First-principles data

HSEsol predicts that tetragonal CuZn2BS4 (space group I-4, no. 82) has a θ_D from the mean sound velocity of 441.4 K.
DFT (PBEsol) gives rhombohedral ScInAl2N4 (space group R3m, no. 160) a θ_D from the mean sound velocity of 766.2 K.
DFT (PBEsol) gives rhombohedral SrLa2PbO6 (space group R-3, no. 148) a θ_D from the mean sound velocity of 325.6 K.
hybrid DFT (HSE06) predicts that YSc2InN4 (space group Cmmm) has a θ_D from the mean sound velocity of 660.8 K.
hybrid DFT (HSE06) predicts that Sc4PAsBi2 (space group P2/m) has a θ_D from the mean sound velocity of 315.9 K.
DFT (PBEsol) gives monoclinic MgHg5S5Se (space group Cm, no. 8) a θ_D from the mean sound velocity of 170.7 K.
DFT (PBEsol) predicts that Sc3NiCu2 (space group Cmmm) has a θ_D from the mean sound velocity of 382.9 K.
GFN1-xTB (tight binding) gives trigonal TiSi5C6 (space group P3m1, no. 156) a θ_D from the mean sound velocity of 832.7 K.